First-principles data

[optB88-vdW] AuAl7 in Fm-3m (remark: doubtful): density of electronic states g(E) within roughly 0.4 eV on either side of the Fermi level = 0.368 states/eV per atom
[r2SCAN meta-GGA] Ta5W6Mo in Immm, neutral W vacancy (next to 2 Mo and 6 Ta), 24-atom cell: density of electronic states g(E) within roughly 0.4 eV on either side of the Fermi level = 0.728 states/eV per atom